Computed values

Compound, Symmetry, System, Theory, Remark, Result, expt.
BaCuSbF, P4/nmm, "(100) surface, 9.0 Å film", r2SCAN, doubtful: it includes the strain energy of another functional's geometry, surface energy 0.58 J/m2, -
Li4NH, I41/a, "(001) surface, 4.9 Å film", r2SCAN, -, distance between the film's outermost nuclei 4.137 Å; shortest distance between two atoms 1.853 Å, -
SnF2, #92, -, PBE, -, lattice constant a 5.287 Å; lattice constant c 8.584 Å; density 4.338 g/cm³; mean distance to the nearest neighbour 2.120 Å; shortest distance between two atoms 2.120 Å, "SnF2 (monoclinic, C2/c): density 4.87 g/cm³ (single crystal)"
MgCdPCl, #24, -, PBE0@PBE, -, calculated widest gap near the Fermi level 3.192 eV; calculated gap between filled and empty levels 3.192 eV, -
cubic SrF2, -, "(311)-oriented surface, 10.6 Å film", PET-MAD-S 1.6 (machine-learned potential), -, surface energy 1.01 J/m2, "SrF2 (fluorite, Fm-3m): surface energy 0.26 J/m² (controlled cleavage)"
wurtzite AlN, P63mc, "(10-10) surface, 5.4 Å film", PBEsol, -, ionization energy 5.77 eV, "AlN (P63mc): ionisation energy 9.5 eV (air-exposed epitaxial film, unchanged after sputter and anneal, synchrotron ARUPS)"
VWSi4, #12, -, MACE-MPA-0 (machine-learned potential), -, formation energy -0.39 eV/atom, -
InGa5Te6, #8, "nanosheet, 2 layers", PBE0@PBE, -, calculated smallest direct gap 2.487 eV, -